DFT results

1. Rh3TiZr2 (No. 123): DFT-PBEsol formation energy -0.75 eV atom⁻¹
2. IrMoV2 (No. 123): r2SCAN+SOC formation energy -0.38 eV atom⁻¹
3. TiSeTe (No. 186): MS-B86bl (remark: doubtful: it includes the strain energy of another functional's geometry) formation energy -0.93 eV atom⁻¹
4. MgPSe3 (No. 148): MACE-MPA-0+D3(BJ) (machine-learned potential) formation energy -0.65 eV atom⁻¹
5. Sr2CP2ClBr (No. 8): DFT (LDA) formation energy -1.17 eV atom⁻¹
6. TaTi3Si4 (Pmm2): DFT-HSE06 (remark: doubtful: it includes the strain energy of another functional's geometry) formation energy -0.48 eV atom⁻¹
7. SnHgAu2SeTe3 (No. 8): DFT-HSE06 formation energy -0.18 eV atom⁻¹
8. InGe2Sb (I-42d): DFT-HSE06 formation energy 0.07 eV atom⁻¹
9. InHgSbSe (No. 160): DFT (LDA) formation energy -0.17 eV atom⁻¹
10. NbFeNiSi2 (I-4m2): MACE-MPA-0 (machine-learned potential) formation energy -0.47 eV atom⁻¹
11. Rb2CdZnF6 (Fm-3m): GAM formation energy -2.60 eV atom⁻¹
12. HgZnSe2 (Pna21): vdW-DF3-opt1 formation energy -0.39 eV atom⁻¹